DFT results

Fe₂GaTi in Fm3̄m; DFT (r2SCAN); net moment: 0.9 μB per atom
Bi₂Ca in Cmcm; r²SCAN+rVV10; net moment: 0.0 μB per atom
ordered Mg₀.₂Zn₀.₈Se in P3m1; DFT (r2SCAN); net moment: 0.0 μB per atom
SiY₂ in I4/mmm; DFT (r2SCAN) (remark: the magnetic order is undecided); net moment: 0.1 μB per atom
strontium trisulfide in Pmma; DFT (r2SCAN); net moment: 0.0 μB per atom
N₈ScZr₆ in Fm3̄m; DFT (r2SCAN); net moment: 0.0 μB per atom
Ti2NbAl5 in I4/mmm; DFT (r2SCAN); net moment: 0.0 μB per atom
O₇SnTiY₂ in Imma; DFT (r2SCAN); net moment: 0.0 μB per atom
N₃Ti₄ in R3̄m; DFT (r2SCAN); net moment: 0.0 μB per atom
Zn2GeS4 in I-4; DFT (r2SCAN); net moment: 0.0 μB per atom
HfN₅Sc₅ in C2/m; DFT (r2SCAN); net moment: 0.0 μB per atom
Cr2O3 in R-3c; DFT (r2SCAN); net moment: 0.0 μB per atom